We ran DFT-HSE06 on C on Si's site next to Zn on Si's site in diamond cubic Si (Fd-3m) (charge 0, spin 1, about C3v symmetry, nucleus: C with 3 Si at 1.95 Å and 1 Zn at 2.08 Å, part of the defect, 4.04 Å from the atom with the most spin) and found that its ¹³C Fermi contact term a is -3.81 MHz, its ¹³C anisotropic hyperfine parameter b (A∥ = a + 2b) is -0.75 MHz, its atomic spin population (Voronoi partitioning) is 0.012 electrons, its integrated s spin density inside the atomic PAW sphere is -0.001 electrons and its PAW-sphere p spin population of the atom is 0.006 electrons.
We ran r2SCAN+rVV10 on TiO2 (rutile phase, 8-f.u. supercell, 2 Ti replaced with Ce) (stress-free P1 structure, single quasirandom configuration, undistorted rutile axes chosen so that a ≤ b) (remark: not checked against measurements; the rutile cell is partly reconstructed; undoped rutile TiO2 comes out much too soft; includes local shifts around the defects) and found that its mean Ti polar displacement along the a axis is 0.067 Å, its average b-axis polar displacement of titanium atoms is 0.053 Å and its avg. Ti polar shift ∥ c is 0.026 Å.
When the reaction Ni(dmap)* + O* → Ni(CH3N(CH3)CH2C(CH3)O)* + OH* on Ni(111) (dmap: 1-dimethylamino-2-propoxide) is calculated with rev-vdW-DF2 (remark: this method puts whole depositions too far uphill), the reaction energy at infinite separation of the adsorbed species is 0.33 eV.
We ran a collision-limit estimate on r2SCAN-D4//PBE0-D3(BJ) with Lindemann falloff on the gas-phase reaction Al(N(CH3)2)2(hfac) → Al(N(CH3)2)(hfac) + N(CH3)2 (hfac: hexafluoroacetylacetonate) (remark: not checked against measurements) and found that its log k upper limit (base 10, k in s⁻¹) at 300 °C and 100 Pa N2 is -5.2.